Crystal; Symmetry; Functional; Elastic tensor component C44 [GPa]; Poisson's ratio (Voigt–Reuss–Hill average); Longitudinal wave velocity of the polycrystalline aggregate [km s⁻¹]; Transverse acoustic velocity vT in polycrystalline form [km s⁻¹]; Debye characteristic temperature from elastic data [K]
CaAuMnSi2; I-4m2; MACE-MPA-0 (machine-learned potential); 49.83; 0.257; 4.670; 2.671; 337.6